| compound | symmetry | case | theory | remark | result |
|---|---|---|---|---|---|
| RhClIBr | C2, #5 | - | rVV10 | - | volume 27.9 Å³/atom |
| Cd$_{4}$PbTeSe$_{4}$ | Cm, #8 | - | r²SCAN | doubtful: two programs disagree under PBEsol | hole mass (harmonic mean over directions) 1.587 m_e |
| CoNiPtSi3 | R3m, #160 | - | optB88-vdW | doubtful: it includes the strain energy of another functional's geometry | formation energy -0.29 eV/atom |
| Bi$_{2}$Te$_{2}$O$_{7}$ | C2/m, #12 | +1% [100] uniaxial strain | r²SCAN | - | energy relative to the unstrained cell 0.522 meV/atom; uniaxial stress, positive in tension 1.007 GPa |